With PBEsol, we obtain for N$_2$NbTa [P321] an E$_{mix}$ (ref. TaN and NbN, both P$\bar{6}$2m) of -2.367 meV/atom.
With RPBE, we obtain for N$_6$NbTa$_5$ [P$\bar{6}$2m] (remark: doubtful: it includes the strain energy of another functional's geometry) an E$_{mix}$ (ref. TaN and NbN, both P$\bar{6}$2m) of -8.222 meV/atom.
Calculations on N$_6$Nb$_5$Ta [P$\bar{6}$] with PBEsol yield an E$_{mix}$ (ref. TaN and NbN, both P$\bar{6}$2m) of -2.460 meV/atom.